Simulation summary

| formula | space group | case | theory | result |
|---|---|---|---|---|
| ScPt2Zn intermetallic | I-4m2 | (100) facet, 7.6 Å thick film | SevenNet-0 (machine-learned potential) | surface energy per unit area 1.40 J/m^2 |
| YPd3Au4 intermetallic | I4/mmm | (100) facet, 4.1 Å thick film | DFT-r2SCAN | mean nearest-neighbour distance 2.794 Å; slab thickness between the outermost nuclei 2.476 Å; shortest interatomic distance 2.765 Å |